compound  case  functional  remark  isotropic component of the germanium-73 hyperfine tensor [MHz]  anisotropic ⁷³Ge hyperfine coupling constant b (A∥ = a + 2b) [MHz]
germanium  substitutional magnesium dopant (Mg_Ge), at the measured lattice, charge -1, spin 1/2, about Cs symmetry, nucleus: Ge with 4 Ge at 2.42 to 2.46 Å, 2.42 Å from the atom with the most spin, mean of 2 alike  r²SCAN on HSE06 geometries  not fully relaxed; probably depends on the cell's size; sensitive to the k-mesh; the isotropic part lacks core polarization  0.09  -1.44